DFT results

[PBE] SnAu₅ (F4̄3m) (remark: doubtful: it includes the strain energy of another functional's geometry): formation enthalpy = 0.07 eV atom⁻¹; vs measured: SnAu5 (ζ′, hcp, R32): formation enthalpy -34.8 kJ/mol, or -0.0601 eV/atom
[LDA] InBP₂ (R3m): formation enthalpy = 0.13 eV atom⁻¹
[RPBE] VTaNb2C4 (I-4m2) (remark: doubtful: it includes the strain energy of another functional's geometry): formation enthalpy = -0.55 eV atom⁻¹
[WC] Ta₂NbCN₂ (P6̄m2): formation enthalpy = -1.00 eV atom⁻¹
[PBEsol] KScO₂ (R3̄m): formation enthalpy = -2.86 eV atom⁻¹
[rev-vdW-DF2] TaV₂B₆ (R3̄m) (remark: doubtful: it includes the strain energy of another functional's geometry): formation enthalpy = -0.71 eV atom⁻¹
[PET-OMAD-S (machine-learned potential)] La2Bi (I4/mmm): formation enthalpy = -0.72 eV atom⁻¹
[PBEsol] Sr₂N (R3̄m): formation enthalpy = -0.63 eV atom⁻¹